We ran PBEsol on randomly distributed substitutional Si on Ti sites in TiSi2 (titanium disilicide) (Fddd) (concentration 36% on the titanium sublattice, 11.9 per 100 sites overall) (remark: the lattice partly rebuilt itself on relaxing; a cell changed shape, which a film might not allow; not fully relaxed) and found that its typical d_NN(Ti–Ti) is 3.17 Å, its typical nearest-neighbor distance from Ti to Si is 2.54 Å and its typical d_NN(Si–Si) is 2.45 Å.